Calculated properties

| Compound | Symmetry | System | Theory | Result |
|---|---|---|---|---|
| PtS2 | Pbca | sheet, 3 layers | HSE | computed smallest direct gap 2.646 eV |
| Cd3Hg2S4Se | I-4m2 | (100) surface plane, 8.3 Å film | HISS | computed smallest direct gap 2.122 eV |
| Ag2CuPS4 | I-4 | (100) surface, 13.8 Å film | HSE03 | computed smallest direct gap 2.601 eV |
| ZrTiI4 | Cm | - | HSE06+D3 | computed smallest direct gap 0.507 eV |
| Ca2CdO3 | P-3m1 | (10-10) surface plane, 5.9 Å film | HSE | computed smallest direct gap 2.868 eV |
| alpha-cristobalite BeF2 | P41212 | - | HSE | computed smallest direct gap 10.32 eV |
| ScGeTaO6 | P42nm | (100) surface plane, 4.6 Å film | GAM | computed smallest direct gap 3.747 eV |
| Cd4ZnSTe4 | Imm2 | - | HSE | computed smallest direct gap 1.552 eV; reciprocal of the direction-averaged inverse hole effective mass 0.256 m_0 |
| Ba2PdPH | P21/m | (010) surface, 8.8 Å film | N12-SX | computed smallest direct gap 1.585 eV |
| Zn3S2Se | P3m1 | - | r²SCAN | computed smallest direct gap 2.125 eV |
| HgZn4S2Te3 | Cm | (010) surface plane, 8.3 Å film | HSE | computed smallest direct gap 2.451 eV |
| PbCdSTe | R3m | (11-20) surface, 4.2 Å film | GGA-PBEsol | computed smallest direct gap 2.086 eV |
| Y2CBr2 | R-3m | sheet, 3 layers | HSEsol+SOC | computed smallest direct gap 1.624 eV; reciprocal of the direction-averaged inverse hole effective mass 0.694 m_0 |
| Ba2ThAg2Se5 | C2/m | (010) surface, 8.7 Å film | HISS | computed smallest direct gap 2.569 eV |
| CdSiSb2 | - | (110) film, about 9 Å thick (on the ordered crystal's own axes), with Bi for the outermost Sb | r²SCAN | computed smallest direct gap 0.474 eV |
| Rb4OBr2 | I4/mmm | (001) surface plane, 8.5 Å film | HSE | computed smallest direct gap 1.996 eV |
| Sr2Cu2ZnO2S2 | I4/mmm | (100) surface plane, 7.9 Å film | HSE | computed smallest direct gap 1.887 eV |
| GaAl4PAs4 | Imm2 | (100) surface plane, 6.0 Å film | HLE17 | computed smallest direct gap 1.161 eV |
| BaSrAgBi | F-43m | (110) surface, 11.5 Å film | HSEsol | computed smallest direct gap 0.551 eV |
| KLiZnTe2 | C2/m | (100) surface plane, 18.0 Å film | SCAN+rVV10 | computed smallest direct gap 1.913 eV |
| SrGeN2 | P21/c | (001) surface plane, 5.2 Å film | SCAN+rVV10 | computed smallest direct gap 1.642 eV |
| Zr3SSe5 | P31m | sheet, 1 layer | HSE06+D3 | computed smallest direct gap 2.001 eV |
| NaP | - | (001) film, about 10 Å thick, with Cs for the outermost Na | HSE | computed smallest direct gap 0.822 eV |
| RbAuTe | P63/mmc | (11-20) surface plane, 7.0 Å film | HSE12s | computed smallest direct gap 2.178 eV |